Simulation summary

[harmonic transition-state theory on optB88-vdW//rev-vdW-DF2] decomposition of surface-bound CH3C(O)O to surface-bound CH2C(O)O and hydrogen adatom on Mo(321) (remark: the same calculation in rev-vdW-DF2 missed its lab check on barriers): lg(k_fwd/s⁻¹) at 200 °C = 3.2, lg(k_fwd/s⁻¹) at 300 °C = 4.6, lg(k_fwd/s⁻¹) at 400 °C = 5.6, log10 of the site-normalized backward rate constant in s⁻¹ at unit coverages, 300 °C = 3.4
[harmonic transition-state theory on r2SCAN+rVV10//rev-vdW-DF2] the reaction Ru(acac)2(CO)2* → Ru(acac)2(CO)* + CO* on Ru(0001), acac: acetylacetonate (remark: the same calculation in rev-vdW-DF2 missed its lab check on barriers): lg(k_fwd/s⁻¹) at 200 °C = 9.8, lg(k_fwd/s⁻¹) at 300 °C = 10.4, lg(k_fwd/s⁻¹) at 400 °C = 10.8, log10 of the site-normalized backward rate constant in s⁻¹ at unit coverages, 300 °C = -4.0, log10 of the reactive sticking coefficient at 300 °C = 0.0
[harmonic transition-state theory on r2SCAN+rVV10//rev-vdW-DF2] the reaction CH2CC* → CHCC* + H* on Al/Sc-terminated Al3Sc(111) (remark: the same calculation in rev-vdW-DF2 missed its lab check on barriers): lg(k_fwd/s⁻¹) at 200 °C = 8.3, lg(k_fwd/s⁻¹) at 300 °C = 9.0, lg(k_fwd/s⁻¹) at 400 °C = 9.6, log10 of the site-normalized backward rate constant in s⁻¹ at unit coverages, 300 °C = 5.2
[harmonic transition-state theory on rev-vdW-DF2] the reaction Ti(N(CH3)2)3(Cp)* → Ti(cyclo[CCHCHCHCH])(N(CH3)2)3* + H* on Si-terminated TiSi(210) (axes b < c < a) (remark: this method missed its lab check on barriers; the barrier may be too low, as DFT didn't follow the whole path): lg(k_fwd/s⁻¹) at 200 °C = 9.0, lg(k_fwd/s⁻¹) at 300 °C = 9.6, lg(k_fwd/s⁻¹) at 400 °C = 10.0, log10 of the site-normalized backward rate constant in s⁻¹ at unit coverages, 300 °C = -0.1, log10 of the reactive sticking coefficient at 300 °C = -0.3
[harmonic transition-state theory on optB88-vdW//rev-vdW-DF2] elementary step Al(CH3)2I* + * → Al(CH3)I* + CH3* on Cu(111) (remark: the same calculation in rev-vdW-DF2 missed its lab check on barriers): lg(k_fwd/s⁻¹) at 200 °C = 4.5, lg(k_fwd/s⁻¹) at 300 °C = 5.8, lg(k_fwd/s⁻¹) at 400 °C = 6.7, log10 of the reactive sticking coefficient at 300 °C = 0.0
[harmonic transition-state theory on r2SCAN+rVV10//rev-vdW-DF2] elementary step BHOH* + * → BH* + OH* on W(110) (remark: the same calculation in rev-vdW-DF2 missed its lab check on barriers): lg(k_fwd/s⁻¹) at 200 °C = 2.0, lg(k_fwd/s⁻¹) at 300 °C = 3.8, lg(k_fwd/s⁻¹) at 400 °C = 5.1, log10 of the site-normalized backward rate constant in s⁻¹ at unit coverages, 300 °C = 2.0
[harmonic transition-state theory on optB88-vdW//rev-vdW-DF2] the reaction SiCl2N(CH3)2* → N(CH3)2* + SiCl2* on Si/Ti-terminated C54-TiSi2(131) (axes a < b < c) (remark: the same calculation in rev-vdW-DF2 missed its lab check on barriers): lg(k_fwd/s⁻¹) at 200 °C = 3.4, lg(k_fwd/s⁻¹) at 300 °C = 5.1, lg(k_fwd/s⁻¹) at 400 °C = 6.3, log10 of the site-normalized backward rate constant in s⁻¹ at unit coverages, 300 °C = -0.8
[harmonic transition-state theory on RPBE//rev-vdW-DF2] surface decomposition of SiCl3OH* to SiCl2OH* + Cl* on the Si termination of tetragonal-phase WSi2(112) (remark: the reactant is unbound in this method, so this means little): lg(k_fwd/s⁻¹) at 200 °C = 3.6, lg(k_fwd/s⁻¹) at 300 °C = 5.1, lg(k_fwd/s⁻¹) at 400 °C = 6.1
[harmonic transition-state theory on rev-vdW-DF2] surface reaction cyclo[CH(SiH3)CHCHCHCH]* → (C5H5)* + SiH3* over the Si-terminated (111) plane of CoSi2 (remark: this method missed its lab check on barriers): lg(k_fwd/s⁻¹) at 200 °C = 1.9, lg(k_fwd/s⁻¹) at 300 °C = 3.9, lg(k_fwd/s⁻¹) at 400 °C = 5.4, log10 of the site-normalized backward rate constant in s⁻¹ at unit coverages, 300 °C = -2.7, log10 of the reactive sticking coefficient at 300 °C = -7.8
[harmonic transition-state theory on RPBE//rev-vdW-DF2] RhCl(CO)2* + Si* → Rh(CO)2* + SiCl* step on the (111) surface of Rh: log10 of the forward rate constant in s⁻¹ at 200 °C, per site at unit coverages = 9.3, log10 of the forward rate constant in s⁻¹ at 300 °C, per site at unit coverages = 9.9, log10 of the forward rate constant in s⁻¹ at 400 °C, per site at unit coverages = 10.3, log10 of the site-normalized backward rate constant in s⁻¹ at unit coverages, 300 °C = 5.0
[harmonic transition-state theory on RPBE//rev-vdW-DF2] CH3CHCH2_ad → CH2CHCH2_ad + H_ad on IrSi (011) (Si-terminated, axes b < a < c): lg(k_fwd/s⁻¹) at 200 °C = 8.7, lg(k_fwd/s⁻¹) at 300 °C = 9.6, lg(k_fwd/s⁻¹) at 400 °C = 10.2, log10 of the site-normalized backward rate constant in s⁻¹ at unit coverages, 300 °C = 8.1, log10 of the reactive sticking coefficient at 300 °C = -6.8
[harmonic transition-state theory on rev-vdW-DF2] dissociation of adsorbed AlClI2 into adsorbed AlI2 and Cl on the Al/Ir-terminated IrAl(110) surface (remark: this method missed its lab check on barriers; further bonds break past the saddle): lg(k_fwd/s⁻¹) at 200 °C = 4.1, lg(k_fwd/s⁻¹) at 300 °C = 5.5, lg(k_fwd/s⁻¹) at 400 °C = 6.6, log10 of the site-normalized backward rate constant in s⁻¹ at unit coverages, 300 °C = 12.3, log10 of the reactive sticking coefficient at 300 °C = 0.0